GaAlBr$_{4}$ in I$\bar{4}$2m / r2SCAN+D4 / density: 3.52 g/cm³ / energy above competing phases: 13 meV/atom